Calculations on monoclinic C8H7NO3S (P21/m) with r2SCAN+rVV10 yield a hole effective mass along b of 3.5 mₑ, a hole effective mass perpendicular to the ab plane of 6.2 mₑ and a hole effective mass along the a axis of 18 mₑ.
With r2SCAN+rVV10, we obtain for monoclinic In4Br7 (C2/c) a mh at 29° to the (100) plane normal of 3.4 mₑ, a hole effective mass along b of 3.7 mₑ and an effective mass of holes at an angle of 7° to [10−1] of 5.0 mₑ.
Calculations on monoclinic K2MnI2Cl2 (C2/m) with r2SCAN+U+rVV10 yield a hole effective mass along b of 1.5 mₑ, a hole mass 14° off the c-axis of 4.0 mₑ and a mh at 14° to the (100) plane normal of 14 mₑ.
Calculations on trigonal NaSrScCl6 (P-31c) with r2SCAN+rVV10 yield a mh* (ab plane) of 6.6 mₑ and a hole effective mass along the c axis of 1.1 mₑ.